First-principles data

## Ru2LiSi [Fm-3m, no. 225], on the lattice of LiCo2Si
DFT (r2SCAN) results
remark: without LO-TO splitting
highest zone-center phonon: 644 cm-1

## GaPt2CdBa [I-4m2, no. 119]
DFT-PBEsol results
remark: doubtful: it relaxed to a cell whose proportions differ from the given one's by over 8%
formation energy: -0.60 eV/atom